Simulation summary

PBEsol + dilute-defect thermodynamics predicts that ScSi (scandium monosilicide) (Cmcm) (Sc excess of 0.2 at.%) (remark: the same calculation in r2SCAN missed its lab check on diffusion in compounds; a lower path may exist) has an effective activation energy for Si vacancy-mediated diffusion along the a axis at 300 °C (formation + migration) of 4.52 eV, an Arrhenius activation energy of Da for the Si antisite-vacancy pair at 300 °C, including defect formation and migration of 11.62 eV and a Q_eff for a-axis diffusion via divacancies at 300 °C, E_f + Em of 5.51 eV.
r2SCAN + dilute-defect thermodynamics gives TiSi2 (titanium disilicide) (Fddd) (0.2 at.% Si-rich, lattice parameters ordered a < b < c) (remark: this method missed its lab check on diffusion in compounds) an effective activation energy for Si vacancy-mediated diffusion along the a axis at 300 °C (formation + migration) of 3.94 eV, an effective activation energy for Ti vacancy-mediated diffusion along the a axis at 300 °C (formation + migration) of 4.30 eV, a Q_eff (E_f + Em) for diffusion via Si interstitials, ∥ a, 300 °C of 1.30 eV and a Q_eff (E_f + Em) for diffusion via Ti interstitials, ∥ a, 300 °C of 6.94 eV.
r2SCAN + dilute-defect thermodynamics predicts that NbSi2 (niobium disilicide) (P6222) (Si excess of 0.2 at.%) (remark: this method missed its lab check on diffusion in compounds) has an effective activation energy of Si vacancy diffusion along the c axis at 300 °C (formation + migration) of 4.36 eV, an effective activation energy for diffusion along c via the Nb antisite-vacancy pair at 300 °C (formation + migration) of 10.46 eV, an effective activation energy of Nb interstitial diffusion along the c axis at 300 °C (formation + migration) of 9.11 eV and an effective activation energy of Si interstitial diffusion along the c axis at 300 °C (formation + migration) of 2.64 eV.